Simulation summary

Calculations on NF3 adsorbed on clean Si(100)-(2×2), primitive cell, buckled dimers (molecular adsorption, coverage 0.85 nm⁻²) with RPBE-D3//r2SCAN+rVV10 (remark: the same calculation in r2SCAN+rVV10 missed its lab check; at best metastable, as a reacted form is lower in r2SCAN+rVV10) yield an adsorption energy (negative if bound) of -0.01 eV.
Calculations on Ni(CH3CH(CH3)NCHCNCH(CH3)CH3)(iPr-dad) adsorbed on Si-terminated NiSi2(111) (iPr-dad: 1,4-diisopropyl-1,4-diazabutadiene) with RPBE//rev-vdW-DF2 (remark: the same calculation in rev-vdW-DF2 missed its lab check) yield a formation energy (against Ni(s), CH4(g), NH3(g) and H2(g)) of 19.17 eV.
With optB88-vdW//rev-vdW-DF2, we obtain for the surface dissociation step TiF3* + * → TiF2* + F* on N/Ti-terminated TiN(100) (remark: this method puts whole depositions too far uphill) a reaction energy (each species adsorbed separately) of 0.48 eV.
With a collision-limit estimate on ωB97M-V//PBE0-D3(BJ) with Lindemann falloff, we obtain for the gas-phase reaction Zr(N(CH3)2)4 → Zr(N(CH3)2)3(CH3N) + CH3 (remark: not checked against measurements) a log10 of an upper bound on the rate constant in s⁻¹ (300 °C, in 100 Pa of N2) of -12.5.
Calculations on the aqueous Hf(OH)2F-OHf(OH)3 + H2O2 reaction (Hf–O cleaved, etchant O–O bond preserved, HfO2 cluster model) (3 additional explicit waters, etchant concentration 1 mol L⁻¹, via initial coordination of the entering ligand to the metal, not the lowest route located) with ωB97M-V/C-PCM//B3LYP-D4 (remark: this method missed its lab check; rough, as a constrained structure stands in for a saddle; the metal has fewer neighbors than in many solids, so may react far more easily than its film; the metal may hold too few waters; ωB97M-V's barriers on metals are below measured ones; forms with a further bridge, which can be much lower, were left out) yield a Gibbs energy barrier at 25 °C (largest rise from the reactants or any minimum reached first) of 74.3 kJ/mol.
Calculations on the reaction Sc(N(CH3)2)2* → Sc(N(CH3)2)* + N(CH3)2* on Al/Sc-terminated Al3Sc(111) with harmonic transition-state theory on optB88-vdW//rev-vdW-DF2 (remark: the same calculation in rev-vdW-DF2 missed its lab check on barriers) yield a log10 of the forward rate constant in s⁻¹ (200 °C) of 2.8, a log10 of the forward rate constant in s⁻¹ (300 °C) of 4.8, a log10 of the forward rate constant in s⁻¹ (400 °C) of 6.1 and a log10 of the backward rate constant in s⁻¹ (300 °C, per site at unit coverages) of 10.9.
With HISS, we obtain for a N2 molecule at an interstitial site in amorphous InGaZnO with an In:Ga:Zn ratio of 1:1:2 (site beside a cavity, molecular N2 when q = 0, no metal–N bond at either end, n-type limit with E_F at the CBM, vs. N2 gas) (remark: a learned potential made the glass; not checked against measurements; without dispersion; one site in one model) a formation energy (charge 0) of 0.87 eV.
With r2SCAN+rVV10, we obtain for a shorted capacitor of polar (Pca21) Hf0.5Zr0.5O2 (001) between RuAl(110) electrodes (8 cation planes thick, ordered alloy, CsCl-type RuAl strained to fit the film, abrupt single-domain model, polarization counted from cubic fluorite, polarized from bottom to top, with one O moved from the film's outermost layer into the electrode at the top interface, one per 79 Å², neutral cell) (remark: not checked against measurements; an unfinished lab check has two electrodes in the wrong order) an energy to move that O into the electrode of 2.33 eV.
Calculations on *Al(CH3)3Cl → *Al(CH3)3 + *Cl over Rh(111) with rev-vdW-DF2 (remark: this method missed its lab check; a pose with a barely broken bond is lower; an earlier saddle may be higher; the saddle is mainly another motion than the bond's breaking; further bonds break past the saddle) yield an activation barrier from the adsorbed reactant of 0.37 eV.
Calculations on P substituting for Cu at the coincidence interface of Al-terminated θ-CuAl2(001) with two sheets of graphene (1 solute per 1.08 nm², 3:20 surface-cell coincidence, twist 15°, graphene strain 3.5% and -0.4%) with RPBE+D4 (remark: the same calculation in r2SCAN missed its lab check; an idealized interface, with no sites tried inside the graphene) yield a Rice-Wang change in the work of separation per solute atom (negative if embrittling) (solute on the CuAl2 fracture surface) of -0.28 eV.
Calculations on an O atom (bonded to 3 Ga; 2.62 Å from the defect) at interstitial H (charge -1; as H on metal; nearest metals Zn at 1.6 Å, Ga at 1.8 Å, Ga at 2.7 Å, In at 3.1 Å and Ga at 3.3 Å) in non-crystalline InGaZnO4 with r2SCAN (remark: such values missed their lab check; a learned potential made the glass; usually not the lowest form at this charge) yield a quadrupole coupling C_Q of ¹⁷O of 5.74 MHz and a field-gradient asymmetry η of 0.37.
With DD-r2SCAN, we obtain for Re at a substitutional site in alpha-Ge (M_tot = 1 μ_B at q = 0, M_tot = 0 μ_B at q = -1) (remark: such values missed their lab check) a vertical emission energy if radiative (electron capture at charge 0) of 0.58 eV, a vertical photoionization energy (electron release from charge -1) of 0.68 eV and a vertical photoionization energy (hole release from charge 0) of 0.12 eV.
With r2SCAN ΔSCF, we obtain for an O atom (bonded to 2 Hf at 2.23 to 2.28 Å and 3 Mo at 2.27 to 2.47 Å; 1.6 Å into the monoclinic HfO2(010) from the electrode's outer plane) in a stack of Mo(110)/m-HfO2(010)/Mo(110) stack with 5.6 extra O atoms per nm² (remark: atoms' shifts narrowly missed their lab check; one small model of the interface; the shift's zero is unsure by a few tenths of an eV) a core-level O 1s binding-energy shift (relative to the mean line 3 to 5.5 Å from the metal in the monoclinic HfO2(010)) of -0.27 eV.
With scalar-relativistic r2SCAN, we obtain for an isolated neutral Si–Se atom pair (lowest state found, φ defined by V(r) = (Z_1Z_2e²/4πε_0r)φ(r)) (remark: not checked against measurements) a screening function (0.2 Å apart) of 0.263, a screening function (0.25 Å apart) of 0.206, a screening function (0.3 Å apart) of 0.160, a screening function (0.35 Å apart) of 0.127, a screening function (0.4 Å apart) of 0.102 and a screening function (0.45 Å apart) of 0.0844.
With optB88-vdW//r2SCAN+rVV10, we obtain for the reaction [CH2O3S]H* + RuO4 → [CH2O3S]ORuO2(OH)* at a full inhibitor layer of methanesulfonic acid (bound by MeSO3H + OH* → CH3SO3* + H2O; 0.7 per nm²) on methylated amorphous SiO2 (a model of SiOCH), with 2.8 Si-CH3 and 1.4 OH per nm² (1.45 nm² cell) (remark: not checked against measurements; one patch of a glass that a learned potential made; the slab may have a lower form) a reaction energy (from the separated reactants to the adsorbed products) of -0.67 eV.
With rev-vdW-DF2//r2SCAN+rVV10, we obtain for the reaction [C2H3O2]* + Mo(C6H6)2 → [C2H3O2]Mo(C6H6)* + C6H6 at a full inhibitor layer of acetic acid (bound by AcOH + OH* → C2H3O2* + H2O; 5.4 per nm²), less one molecule per cell, on amorphous Al2O3 with 7.2 OH/nm² (A = 1.11 nm² per cell) (remark: not checked against measurements; a structure isn't fully relaxed; one patch of a glass that a learned potential made; the reference layer relaxed to a lower form; the slab has a lower form) a reaction energy (from the separated reactants to the separated products) of 1.08 eV.
With r2SCAN molecular dynamics, we obtain for the recoil ejection of O from the surface of pristine (-111) facet of m-ZrO2 (PKA: O with 3 O–Zr bonds to the surface, depth from topmost atom: 0.45 Å, E_PKA = 10.53 eV, direction: outward normal, cell: 1.33 nm², temperature: 0 K, one trajectory) a force pulling the O back (at 4.86 fs) of 3.94 eV/Å, a force pulling the O back (at 10.25 fs) of 5.44 eV/Å, a force pulling the O back (at 15.64 fs) of 4.92 eV/Å, a force pulling the O back (at 23.83 fs) of 1.71 eV/Å, a force pulling the O back (at 33.71 fs) of 1.26 eV/Å and a force pulling the O back (at 43.21 fs) of 0.91 eV/Å.
With ωB97M-V/SMD//B3LYP-D4, we obtain for HF/HCl-induced Si–O scission in Si(OSiH3)2(OH)-OSiH3 (a cluster mimicking SiO2) in aqueous medium (3 additional explicit water molecules, 1 M preassociated etchant, alternative associative pathway, not the lowest path found) (remark: this method missed its lab check; a structure keeps a stray imaginary mode) a Gibbs energy barrier at 25 °C (largest rise from the reactants or any minimum reached first) of 63.3 kJ/mol.
Calculations on an isolated neutral Sb–Ba atom pair (lowest-energy state found, separate α and β spatial orbitals) with scalar-relativistic r2SCAN yield an expectation value of S² (0.8 Å apart) of 8.75, an expectation value of S² (0.9 Å apart) of 2.09, an expectation value of S² (1 Å apart) of 0.75, an expectation value of S² (1.1 Å apart) of 0.75, an expectation value of S² (1.2 Å apart) of 0.75 and an expectation value of S² (1.3 Å apart) of 0.75.
Calculations on O replacing P in zinc blende InP (N_defect = 1e20 cm^-3, charge state +1, free-carrier scattering omitted) with PBEsol (partly with r2SCAN force constants) + T-matrix and Boltzmann transport (remark: the same calculation in r2SCAN missed its lab check on dopants that give free carriers; the defect's scattering is probably a little low; the change in the bonds probably reaches beyond the atoms calculated) yield a reduction of the lattice thermal conductivity at 300 K of 34 % and an added thermal resistivity at 300 K of 10 m K/kW.
With HSE06 (partly with r2SCAN force constants) + T-matrix and Boltzmann transport, we obtain for La replacing Ga in β-Ga2O3 [C2/m, No. 12] (neutral defects on octahedrally coordinated Ga sites at 1×10²⁰ cm⁻³) (remark: the same calculation in r2SCAN missed its lab check) a mean phonon-defect scattering rate from the force-constant change alone (1.5 THz) of 16 ns⁻¹, a mean phonon-defect scattering rate from the force-constant change alone (2 THz) of 73 ns⁻¹, a mean phonon-defect scattering rate from the force-constant change alone (3 THz) of 59 ns⁻¹, a mean phonon-defect scattering rate from the force-constant change alone (4 THz) of 97 ns⁻¹ and a mean phonon-defect scattering rate from the force-constant change alone (6 THz) of 79 ns⁻¹.
With r2SCAN with HSE06 band edges, we obtain for Er on Hf's site in HfZrO4 [P-1] (an ordered alloy, in the growth that favours it most, with chemical potentials relative to the elements of -8.1 eV for Er and -9.21 eV for Hf) (remark: the guest's 4f shell is frozen; not checked against measurements) a formation energy with Fermi level at valence band top (charge +1) of 1.21 eV, a formation energy with Fermi level at valence band top (charge -1) of 2.62 eV and a formation energy with Fermi level in mid gap of -0.07 eV.
With PBEsol on HSE06 geometries, we obtain for the mean line of the regular Al atoms inside the amorphous Al2O3 in a stack of Al2O3 on the Ga-terminated GaAs(001) surface (remark: one small model of the interface; the frozen core made Al's shifts 12% off in test molecules) a standard deviation over atoms of the initial-state Al 2p shift of 0.35 eV.
With r2SCAN, we obtain for Sr replacing Hf in baddeleyite-type HfO2 (net magnetization 1 μB (q = +1), 0 μB (q = 0), metastable geometry for q = 0) (remark: from an extrapolated curve; such barriers missed their lab check, and real ones can be far lower) a classical capture barrier from the configuration-coordinate curves (electron capture at charge +1) of 1.43 eV.